Computed values

monoclinic Al$_8$P$_3$As$_2$Sb$_3$ in #8, As-site S (S$_{As}$) (site 1 of 2), 1/4 substitution by r2SCAN meta-GGA => lattice parameter a 26.60 angstrom, lattice parameter b 4.099 angstrom, cell length c 7.080 angstrom, average bond length at the dopant site (4 nearest neighbors) 2.483 angstrom, volume change per atom -0.881 %
tetragonal Al$_2$Ni$_4$TiZr in #123 by DFT (PBEsol) => calculated E$_{gap}$ 0.0 eV
AlTi$_2$C MAX phase in #194 by vdW-DF => DOS near E$_F$ (about ±0.4 eV) 0.409 states/eV per atom
tetragonal Ni$_2$Pt$_2$Co in #107, neutral Pt monovacancy (V$_{Pt}$) (next to 4 Co, 4 Ni and 4 Pt), 25-atom supercell, elemental reference states by r2SCAN meta-GGA => energy of formation 1.8 eV
Ag8Ga in I4/mmm, (100) surface, 8.5 Å film by SG4 (remark: doubtful: it includes the strain energy of another functional's geometry) => surface energy per unit area 1.2 J/m2
rhombohedral KBr$_3$ in #166, neutral Br monovacancy (V$_{Br}$) (4-fold site), 32-atom supercell by TM => net spin magnetisation per cell 1 μ_B, maximum local spin moment 0.340 μ_B
La2Ni2Sn in P4/mbm by HSE12 => DOS near E$_F$ (about ±0.2 eV) 0.426 states/eV per atom
orthorhombic Al$_4$RuTaTi$_2$ in #25 by r2SCAN meta-GGA => lattice parameter a 3.876 angstrom, lattice parameter b 3.965 angstrom, cell length c 8.112 angstrom
trigonal PtHf$_2$S$_5$Se in #156, Se-site As (As$_{Se}$), 1/4 substitution by rev-vdW-DF2 (remark: doubtful) => net spin magnetisation per cell 0.416 μ_B, maximum local spin moment 0.071 μ_B
monoclinic CdAg$_2$SiSe$_2$Te$_2$ in #5, Ag-site Zn (Zn$_{Ag}$), dopant: Zn, 12.5% by r2SCAN meta-GGA => lattice parameter a 13.44 angstrom, lattice parameter b 6.157 angstrom, cell length c 6.116 angstrom, average bond length at the dopant site (4 nearest neighbors) 2.585 angstrom, volume change per atom 0.049 %
monoclinic NbZr$_5$C$_6$ in #12 by rev-vdW-DF2 => DOS near E$_F$ (about ±0.4 eV) 0.225 states/eV per atom
orthorhombic InNi$_3$RuSi$_7$ in #38, middle dopant–dopant configuration by PET-MAD-S 1.6 (machine-learned potential) => pair interaction energy E$_{int}$ (negative values indicate attraction) -0.033 eV
rhombohedral MnTa$_3$Mg$_4$N$_8$ in #166, N-site F (F$_{N}$) (next to 3 Mg and 3 Ta), 1/16 substitution by r2SCAN meta-GGA => lattice parameter a 6.149 angstrom, cell length c 15.32 angstrom, average bond length at the dopant site (6 nearest neighbors) 2.330 angstrom, volume change per atom 0.602 %
rhombohedral TaTiC in #160, Ta-site Zr (Zr$_{Ta}$) (site 1 of 2), 1/8 substitution by DFT (PBEsol) => ΔE$_{sub}$ 0.0 eV
triclinic Ta$_2$Te$_8$ICl in #1 by rev-vdW-DF2 => average distance from Cl to its 2 nearest neighbors 2.896 angstrom
cubic CrNaK$_2$F$_6$ (110) surface in #225, slab thickness = 11.7 Å by HSE06 hybrid DFT => electron affinity χ 1.8 eV
L12 Fe$_3$Ge, Fe-site Hf (Hf$_{Fe}$), 1/24 substitution by r2SCAN meta-GGA => DOS near E$_F$ (about ±0.4 eV) 0.454 states/eV per atom, spin polarisation in the vicinity of the Fermi level -11.59 %, net spin magnetisation per cell 59.07 μ_B, maximum local spin moment 2.807 μ_B
InPd4Bi2Sb in Imm2 by r2SCAN+SOC => DOS near E$_F$ (about ±0.4 eV) 0.450 states/eV per atom
hexagonal SnCdS$_2$ (11-20) surface in #186, slab thickness = 6.0 Å by HSE06 hybrid DFT => electron affinity χ 3.0 eV
VPtSe₄, P-on-Se substitution (P_{Se}) (site 3 of 4) in a sheet, 6.25% P by DFT-LDA (remark: doubtful) => electron affinity χ 5.0 eV
tetragonal Ni$_2$CeP$_2$ (100) surface in #139, slab thickness = 7.8 Å by PET-OMat-S (machine-learned potential) => surface energy per unit area 1.3 J/m2
orthorhombic AgPt$_3$Mo$_4$ in #35 by DFT (PBEsol) => DOS near E$_F$ (about ±0.4 eV) 0.679 states/eV per atom
Mg2HfZrRh2Ga2 in P-4m2 by WC => DOS near E$_F$ (about ±0.4 eV) 0.448 states/eV per atom
orthorhombic WTaO$_4$ (100) surface in #31, slab thickness = 6.9 Å by HSE06 hybrid DFT => calculated E$_{gap}$ 0.0 eV
tetragonal Ti$_2$ZrHfAs$_2$ in #107, neutral Hf monovacancy (V$_{Hf}$), 30-atom supercell by DFT (PBEsol) => DOS near E$_F$ (about ±0.4 eV) 0.696 states/eV per atom
OsTlO3 in R-3 by DFT (PBEsol) => compression modulus 37 GPa
monoclinic VCaRbI$_4$Cl$_2$ in #5 by r2SCAN meta-GGA => atomic volume 40 Å3/atom
monoclinic Pt$_2$TaW in #12 by r2SCAN meta-GGA => DOS near E$_F$ (about ±0.4 eV) 0.618 states/eV per atom
monoclinic InCuY$_4$ (010) surface in #11, slab thickness = 10.4 Å by N12 (remark: doubtful: it includes the strain energy of another functional's geometry) => surface energy per unit area 1.3 J/m2
monoclinic TiWZrHfTe$_8$ in #5 by DFT-LDA (remark: doubtful: it includes the strain energy of another functional's geometry) => E$_{mix}$ (ref. Zr$_2$WTiTe$_8$ and Hf$_2$WTiTe$_8$, both C2/m) -0.550 meV atom⁻¹
rhombohedral Ru$_3$WGe$_4$ in #146, neutral Ge on the W site (Ge$_{W}$), 32-atom supercell by r2SCAN meta-GGA => avg. 1NN radial relaxation around the defect (+ outward, − inward) 0.001 angstrom, largest atomic shift in the host crystal 0.218 angstrom
CuNaK$_2$F$_6$ elpasolite by vdW-DF2 (remark: not the ground state) => compression modulus 48 GPa